Calculated properties

formula & symmetry & case & measured & theory & remark & result \\
\hline
palladium (Pd) & - & - & shear modulus 43.6 GPa (fcc), Young's modulus 115 GPa, C11 227 GPa (single crystal), C12 176 GPa (cubic, single crystal) & rVV10 & - & D(E) averaged from about 0.2 eV below to about 0.2 eV above E$_{F}$ 2.404 states/eV per atom; mean Fermi speed 2.689 10⁵ m/s; Hill-averaged shear modulus G$_{H}$ 40.08 GPa; modulus of elasticity (Hill average) 111.1 GPa; elastic stiffness c11 190.0 GPa; elastic stiffness c12 147.5 GPa \\
Al$_{3}$Ir & #12 & in the NiAl$_{3}$ lattice & - & DFT-LDA & - & D(E) averaged from about 0.2 eV below to about 0.2 eV above E$_{F}$ 0.368 states/eV per atom \\
mercurous oxide (Hg$_{2}$O) & #224 & 2 GPa & - & DFT-LDA & doubtful & D(E) averaged from about 0.2 eV below to about 0.2 eV above E$_{F}$ 0.259 states/eV per atom \\
CCa$_{2}$LaP & #99 & 4 GPa & - & DFT (PBEsol) & - & D(E) averaged from about 0.2 eV below to about 0.2 eV above E$_{F}$ 0.324 states/eV per atom \\